B for Si in plane 5 (site 2, with 4 Si as neighbours) at a contact of amorphous Ti0.50Si0.50 on Si, sample 20 / r²SCAN (VASP, relaxed, k points: 4) / segregation energy relative to the bulk -0.24 eV / Φ_Bn shift 1.079 eV / change in volume relative to the undoped structure -11.4 Å3
Σ19(331) boundary in copper with sulfur replacing the host atom at the tight site / r²SCAN / E_seg per defect -0.615 eV / GB energy 0.208 J/m^2 / GB excess volume 1.23 Å / specific resistance 0.914 fΩ m²
a Σ9(114) grain boundary in Cu with its roomy atom taken out / r²SCAN (our DFT code, on a learned potential's structure) / specific resistance 0.283 fΩ m²
Mo Σ13(134) grain boundary / r²SCAN (our DFT code, on a learned potential's structure, mesh ang: 45) / GB energy 1.965 J/m^2
O on W(110) under +1% strain / the mean of r²SCAN and BEEF-vdW / E_ad of O at 1/4 ML coverage -4.19 eV / O adsorption energy (θ = 1/4 → 1/2 ML) -4.13 eV / adsorption energy of oxygen on increasing the coverage from 1/2 to 1 ML -3.61 eV / work-function change Δφ at 1/4 monolayer -0.05 eV / out-of-plane O vibration frequency at 1/4 monolayer 493 cm⁻¹ / E(swapped) − E(unswapped) for the top two layers under oxygen 0.00 eV/atom
a (10-11) grain boundary in Ru with C for its roomy atom / r²SCAN / GB excess volume 0.644 Å / specific resistance 0.837 fΩ m²
oxygen on Pd(111) at -3% strain / the mean of r²SCAN and BEEF-vdW / E_ad of O at 1/4 ML coverage -1.18 eV / O adsorption energy (θ = 1/4 → 1/2 ML) -0.33 eV / adsorption energy of oxygen on increasing the coverage from 1/2 to 1 ML 1.09 eV / work-function change Δφ at 1/4 monolayer 0.55 eV / out-of-plane O vibration frequency at 1/4 monolayer 479 cm⁻¹ / E(swapped) − E(unswapped) for the top two layers under oxygen 0.00 eV/atom
a Σ7 twist (0001) grain boundary in Ru with O in hole 1 and S for its roomy atom / r²SCAN (VASP, on a learned potential's structure, cutoff ev: 450, mesh ang: 32, semicore: True) / E_seg per defect -1.66 eV / GB energy 0.0300 J/m^2
As for Si in the film (site 1, with 2 Ti and 4 Si as neighbours) at a contact of amorphous Ti0.50Si0.50 on Si, sample 6 / r²SCAN / change in volume relative to the undoped structure 2.18 Å3 / residual energy following removal of the dopant impurity 0.00063 eV / magnitude of the volume change remaining once the dopant is removed 0.35 Å3
As for Ge in the film (site 3, with 5 Ti and 2 Ge as neighbours) at a contact of amorphous Ti0.50(Si,Ge)0.50 on Si0.5Ge0.5, sample 3 / HSE06 + spin-orbit coupling / segregation energy relative to the bulk -1.61 eV / Φ_Bn shift 0.148 eV
O on Pt(111) exposed to 1 L O₂ at 400 K / the mean of r²SCAN and BEEF-vdW (remark: a saddle wasn't confirmed) / E_ad of the most recently adsorbed O atoms -1.08 eV / ⟨E_ads(O)⟩ -1.08 eV
insertion of AlF into the H₃C–SiH₃ bond / CCSD(T) (Psi4, basis: cc-pV(T+d)Z) / insertion barrier height 192.68 kJ/mol
a (10-15) grain boundary in Ru with O in hole 1 and C for its roomy atom and S for its tight atom / LDA (CP2K, on a learned potential's structure) / specific resistance 0.94 fΩ m²
a (10-12) grain boundary in Ru with O in hole 1 / r²SCAN (our DFT code, on a learned potential's structure, mesh ang: 32) / E_seg per defect -1.93 eV / GB energy -0.78 J/m^2
Si-site Ga at the junction of amorphous Ti₀.₅₀(Si,Ge)0.50 with Si₀.₅Ge₀.₅ (sample no. 13, layer 1, site no. 1, local environment: 2 Ge, 2 Si) / r²SCAN (our DFT code, on VASP's structure) / segregation energy relative to the bulk -0.26 eV / Φ_Bn shift 0.09 eV
oxygen on a monolayer of Rh on Ru(0001), after 100 L of O2 at 300 K / kinetic Monte Carlo on r²SCAN (VASP) / Θ(O) 0.34 ML